{"compound": "cubic Ir", "space_group": "Fm-3m, cubic", "system": "brittle cleavage along a (111) sheet of V solutes occupying Ir lattice sites, 1 V per 4 primitive in-plane unit cells (planar density 3.91 × 10¹⁴ cm⁻²), electrically neutral cell, fracture plane between layers initially 2.22 Å apart", "method": "r2SCAN+rVV10 on r2SCAN geometries", "remark": "not checked against measurements", "energy per unit cross-sectional area to cleave into two relaxed surfaces [J/m2]": 6.21}